Calculated properties

Compound & Symmetry & Method & Real relative permittivity (n² − k²) at 633 nm & Imaginary dielectric function ε$_{2}$(633 nm) \\
\hline
ZnSrSi & P$\bar{6}$m2 & r²SCAN & 3.4 & 19 \\